Within r2SCAN, Hf2Zn3Ga [Fmmm] is found to have an imaginary part of the interband dielectric function at 0.5 eV of 35, an imaginary part of the interband dielectric function at 0.75 eV of 26, an imaginary part of the interband dielectric function at 1 eV of 21, an imaginary part of the interband dielectric function at 1.25 eV of 23, an imaginary part of the interband dielectric function at 1.5 eV of 22 and an imaginary part of the interband dielectric function at 2 eV of 17.